DFT results

## the gas-phase dissociative ionization e⁻ + SiF2Cl → SiFCl⁺ + F + 2 e⁻
CCSD(T)//ωB97X-D3(BJ) results
remark: not checked against measurements
0 K thermochemical limit for the reaction: 14.70 eV

## AlCl2⁻ formation by electron attachment to gas-phase AlHCl2 with loss of a neutral hydrogen atom
CCSD(T)//ωB97X-D3(BJ) results
remark: not checked against measurements
0 K thermochemical limit for the reaction: 1.24 eV

## gas-phase DEA reaction NbOCl2 + e⁻ → NbCl2 + O⁻
ωB97M-V//ωB97X-D3(BJ) results
remark: not checked against measurements
0 K thermochemical limit for the reaction: 5.75 eV

## the gas-phase dissociative ionization e⁻ + InHCl2 → InCl2 + H⁺ + 2 e⁻
PBE0-D3(BJ)//ωB97X-D3(BJ) results
remark: not checked against measurements
0 K thermochemical limit for the reaction: 16.35 eV

## gas-phase dissociative ionization e⁻ + CF3C≡CF → CF3⁺ + C2F + 2 e⁻, parent molecule: tetrafluoropropyne
B2GP-PLYP-D3(BJ)//ωB97X-D3(BJ) results
remark: this method's mean absolute error is over its lab check's limit
0 K thermochemical limit for the reaction: 14.47 eV

## gas-phase dissociative ionization e⁻ + Nb(OEt)4 → Nb(OEt)3⁺ + OEt + 2 e⁻
ωB97M-V//ωB97X-D3(BJ) results
remark: not checked against measurements; a structure keeps a stray imaginary mode
0 K thermochemical limit for the reaction: 9.38 eV

## gas-phase dissociative electron attachment e⁻ + CoMe → Co + CH3⁻
PBE0-D3(BJ)//ωB97X-D3(BJ) results
remark: not checked against measurements; the double hybrid and the other functionals disagree
0 K thermochemical limit for the reaction: 2.42 eV

## NH2CH2CH2⁺ (isomerized) + NH2 + 2e⁻ channel in electron-impact ionization of gas-phase H2NCH2CH2NH2, parent molecule: ethylenediamine
CCSD(T)//ωB97X-D3(BJ) results
0 K thermochemical limit for the reaction: 8.90 eV

## PtCl2⁻ formation by electron attachment to gas-phase PtOCl2 with loss of a neutral oxygen atom
r²SCAN-D4//ωB97X-D3(BJ) results
remark: not checked against measurements; a ground state's spin is unsure
0 K thermochemical limit for the reaction: -0.29 eV

## reaction PCl2(SH)(g) + e⁻ → PCl2⁺(g) + SH(g) + 2e⁻
r²SCAN-D4//ωB97X-D3(BJ) results
remark: not checked against measurements
0 K thermochemical limit for the reaction: 11.23 eV

## dissociative electron ionisation of an isolated Al(CF3)Cl molecule giving neutral Al(CF3), Cl⁺ and 2 outgoing electrons
r²SCAN-D4//ωB97X-D3(BJ) results
remark: not checked against measurements
0 K thermochemical limit for the reaction: 16.80 eV

## the gas-phase dissociative ionization e⁻ + SnMe3(NH2) → SnMe2(NH2)⁺ + CH3 + 2 e⁻
PBE0-D3(BJ)//ωB97X-D3(BJ) results
remark: not checked against measurements
0 K thermochemical limit for the reaction: 8.94 eV

## gas-phase DEA reaction CHClBr + e⁻ → CHCl + Br⁻
B2GP-PLYP-D3(BJ)//ωB97X-D3(BJ) results
remark: not checked against measurements; a ground state's spin is unsure
0 K thermochemical limit for the reaction: -0.23 eV

## dissociative electron ionisation of an isolated CFClBr molecule giving neutral CFCl, Br⁺ and 2 outgoing electrons
B2GP-PLYP-D3(BJ)//ωB97X-D3(BJ) results
remark: not checked against measurements
0 K thermochemical limit for the reaction: 13.58 eV

## gas-phase ion-pair formation e⁻ + Zn(OH)(iPr-amd) → Zn(OH)⁻ + iPr-amd⁺ (rearranged) + e⁻, iPr-amd: N,N'-diisopropylacetamidinato
B2GP-PLYP-D3(BJ)//ωB97X-D3(BJ) results
remark: not checked against measurements
0 K thermochemical limit for the reaction: 7.74 eV

## gas-phase DEA reaction NbOF3 + e⁻ → NbF3 + O⁻
ωB97M-V//ωB97X-D3(BJ) results
remark: not checked against measurements; unsure, as CCSD(T) disagrees; a ground state's spin is unsure
0 K thermochemical limit for the reaction: 6.12 eV

## the gas-phase dissociative electron attachment e⁻ + B(CH2Ph)Cl2 → BCl2 + CH2Ph⁻
PBE0-D3(BJ)//ωB97X-D3(BJ) results
remark: not checked against measurements
0 K thermochemical limit for the reaction: 2.99 eV

## the gas-phase dissociative electron attachment e⁻ + MoI3 → MoI2 + I⁻
CCSD(T)//ωB97X-D3(BJ) results
remark: not checked against measurements
0 K thermochemical limit for the reaction: -0.38 eV

## the gas-phase ion-pair formation e⁻ + InMe → In⁺ + CH3⁻ + e⁻
CCSD(T)//ωB97X-D3(BJ) results
remark: not checked against measurements
0 K thermochemical limit for the reaction: 7.90 eV

## gas-phase electron-impact dissociative ionization e + VCl3I → VCl2I⁺ + Cl + 2e
PBE0-D3(BJ)//ωB97X-D3(BJ) results
remark: not checked against measurements
0 K thermochemical limit for the reaction: 12.04 eV

## the gas-phase dissociative electron attachment e⁻ + CoI3 → CoI2 + I⁻
CCSD(T)//ωB97X-D3(BJ) results
remark: not checked against measurements; some of this molecule's thresholds have a large triples correction
0 K thermochemical limit for the reaction: -2.02 eV

## the gas-phase dissociative electron attachment e⁻ + ICl2 → ICl + Cl⁻
B2GP-PLYP-D3(BJ)//ωB97X-D3(BJ) results
remark: not checked against measurements
0 K thermochemical limit for the reaction: -2.65 eV

## the gas-phase dissociative ionization e⁻ + WSF4 → WF4⁺ + S + 2 e⁻
ωB97M-V//ωB97X-D3(BJ) results
remark: not checked against measurements
0 K thermochemical limit for the reaction: 13.69 eV

## gas-phase dissociative ionization e⁻ + NHEt → CH2=NH⁺ + CH3 + 2 e⁻, parent molecule: ethylaminyl radical
B2GP-PLYP-D3(BJ)//ωB97X-D3(BJ) results
remark: not checked against measurements
0 K thermochemical limit for the reaction: 10.66 eV